BiSbTe3 (space group P2/m), Pd(i) center, atomically ordered alloy, growth limit most favourable to defect formation, palladium chemical potential of -0.87 eV measured from the element; r²SCAN+rVV10 with HSE06 band edges (remark: an unsure finite-size correction; a lower state may be missing; the defect may not keep this charge in a larger cell; not checked against measurements); ΔEf(q = +4) with the Fermi energy at the VBM 1.93 eV; ΔEf(q = +3) with the Fermi energy at the VBM 1.79 eV; ΔEf(q = +1) with the Fermi energy at the VBM 1.30 eV
α-quartz GeO2 (space group P3121), Nb(Ge) center, optimal growth conditions for doping, Nb at -3.51 eV and Ge at 0 eV on a chemical-potential scale where the pure elements are 0; r²SCAN with HSE06 band edges (remark: not checked against measurements); ΔEf(q = +1) with the Fermi energy at the VBM -3.09 eV; ΔEf(q = -1) with the Fermi energy at the VBM 6.59 eV; defect formation energy at mid-gap -0.35 eV
zircon (ZrSiO4), B(Si) center, Δμ_B = 0 eV, Δμ_Si = 0 eV, relative to the elemental phases; r²SCAN with HSE06 band edges (remark: the defect may not keep this charge in a larger cell; not checked against measurements); ΔEf(q = +2) with the Fermi energy at the VBM 3.94 eV
3R-MoS2, B(i) center, under the most favourable growth conditions for the dopant, Δμ_B = -0.2 eV relative to the elemental phase; r²SCAN+rVV10 with HSE06 band edges (remark: a lower state may be missing; not checked against measurements); ΔEf(q = -2) with the Fermi energy at the VBM 5.62 eV; ΔEf(q = -3) with the Fermi energy at the VBM 7.13 eV